Simulation summary

K2LiAlH6 (space group R-3m, rhombohedral) by DFT-PBE => theoretical widest gap in the density of states around E_F 2.581 eV, theoretical ε(lowest unoccupied) − ε(highest occupied) 2.581 eV